Calculated properties

- EuAlSiN3 (space group P21): PBEsol Hubbard-I promotion energy of an f electron into empty conduction states 1.7 eV
- SrSm2Al2O7 (space group I4/mmm): PBE (remark: 4f moments left out) total magnetic moment per atom 0.0 μB per atom